When technetium replacing hafnium in monoclinic hafnium(IV) oxide (charge -1, spin 1, about C1 symmetry, nucleus: Hf with 7 O at 2.04 to 2.24 Å, 3.15 Å from the atom with the most spin) is calculated with PBEsol on HSE06 geometries (remark: hardly checked against measurements for such a metal; the isotropic part lacks core polarization), the isotropic component of the ¹⁷⁷Hf hyperfine tensor is 13.0 MHz and the axial part (A∥ − A_iso)/2 of the ¹⁷⁷Hf hyperfine tensor is -0.32 MHz.

When an O atom (of a hydroxyl; neighbours Zn at 2.16 Å (which has 4 O), Zn at 2.19 Å (4 O), Zn at 2.19 Å (4 O); H at 0.974 Å; 0.97 Å from the defect) at interstitial H (charge -1; as a hydroxyl; nearest metals Zn at 2.3 Å, Zn at 2.5 Å, Zn at 2.8 Å, Zn at 3.0 Å and Zn at 3.4 Å) in non-crystalline Ga-Zn oxide of metal composition Ga:Zn = 1:5 is calculated with DFT (r2SCAN) (remark: such values missed their lab check; a learned potential made the glass; metals trap two of the electrons, and in HSE06 such forms are almost never as stable as charge +1; includes a lasting rearrangement of the glass), the electric quadrupole coupling constant C_Q of the O-17 nucleus is -5.52 MHz and the EFG tensor asymmetry is 0.33.

We ran DFT (r2SCAN) on Ti_In substitutional defect at a 90° Shockley partial with P core in InP (indium phosphide) (F-43m) (Burgers vector 1/6⟨112⟩, line along ⟨110⟩, glide plane (111), core structure: glide set, with the double-period reconstruction, one defect per 16.7 Å of line) (remark: this method missed its lab check in Si) and found that its binding energy to the dislocation (positive = attractive) at a Fermi level 0.49 eV above the VBM is 0.15 eV and its binding energy to the dislocation (positive = attractive) at a Fermi level 1.03 eV above the VBM is 0.46 eV.

When a self-supporting film (orientation (111), thickness 1.86 nm) of NiSi2 (nickel silicide) (Fm-3m) (18 atomic layers thick, terminated on each side by Si 0.78 Å above the next Ni plane before relaxation, current in the [10-1] direction at 300 K) is calculated with RPBE on rescaled r2SCAN geometries (remark: not checked against measurements), the ratio of electrical conductivity to that of the bulk for a common constant relaxation time is 0.546.

We ran PW6B95-D3(BJ)//ωB97X-D3(BJ) on the gas-phase protonolysis VOCl3 + (CH3)3CNH2 → VO((CH3)3CNH)Cl2 + HCl (remark: the same calculation in ωB97M-V missed its lab check on transition metals' reaction enthalpies) and found that its ΔH_rxn at 298 K is -4.4 kJ mol⁻¹.

When the S-S pair (S_C–S_C) in 4H-SiC (P63mc) (4H polytype, charge +1, spin 1/2, on the hexagonal site of C and the quasi-cubic site of C, about Cs symmetry, nucleus: Si with 3 C at 1.84 to 1.86 Å and 1 S at 2.29 Å, with the most spin) is calculated with DD-PBE0 on HSE06 geometries (remark: the isotropic part lacks core polarization), the A_iso(²⁹Si) is -73.7 MHz and the ²⁹Si dipolar hyperfine coupling T (A∥ = a_iso + 2T) is -29.7 MHz.

We ran r2SCAN ΔSCF on r2SCAN+rVV10 geometries on a C atom (in C12H29N3Ta; bonded to N and 3 C) of the adsorbed product of the step O-H* + Ta(NtBu)(NEt2)3 → O-Ta(NtBu)(NEt2)2* + HNEt2 on hydroxylated monoclinic ZrO2(-111), with 4.5 bridging OH per nm² (coverage 0.75 per nm²) (remark: its lab check passed, but had no case like this; the product may have lower forms) and found that its C 1s core-level binding energy (CLBE, from the surface's pre-adsorption vacuum level, aligned to one measured peak) is 290.29 eV.

When a top Y atom (originally bonded to 5 O) carrying 3 Cl and 1 NMe3 (the surface has 3 H on its O atoms) on Y2O3 (bixbyite), (111) surface, no adsorbates (lateral cell area of 1.94 nm²) is calculated with r2SCAN+rVV10 (remark: a state may be metastable), the Bader charge q of the yttrium atom is 2.18 e, the total Bader charge of the ligands is -2.37 e, the Δz(Y), outward positive is 1.54 Å, the shortest Y–surface bond length is 2.14 Å and the number of surface atoms still bonded to the Y atom is 2.